orthorhombic Re4CoNiSn6 [Immm, No. 71] / r²SCAN (remark: doubtful: the cell and its end members may not have kept one structure) / energy of mixing ΔE_mix (reference states: Re2CoSn3 and Re2NiSn3, both in space group Cmmm): -7.594 meV per atom